Simulation summary

NbLaBa2O6 (space group No. 148), (0001)-plane biaxial strain: -1.6% / DFT (PBEsol) / lowest q = 0 optical phonon frequency ν_opt (minus sign if imaginary): -55.13 1/cm / average high-frequency dielectric constant: 4.938 / direction-averaged n(0): 2.222 / optical birefringence (extraordinary minus ordinary): -0.028
Ta2SiC (space group P63/mmc) / DFT (PBEsol) / lowest q = 0 optical phonon frequency ν_opt (minus sign if imaginary): 84.02 1/cm / ab-plane electron-phonon resistivity at 300 K: 17.23 μΩ·cm / e-ph resistivity at 300 K (I ∥ c): 12.65 μΩ·cm / λep: 0.350 / conduction-electron mean free path at 300 K: 9.882 nm
Nb4Ir (space group I4/m) / PET-OMat-S (machine-learned potential) / lowest q = 0 optical phonon frequency ν_opt (minus sign if imaginary): 103.5 1/cm
Bi2Sr3O8 (space group No. 166) / DFT (PBEsol) / lowest q = 0 optical phonon frequency ν_opt (minus sign if imaginary): -125.3 1/cm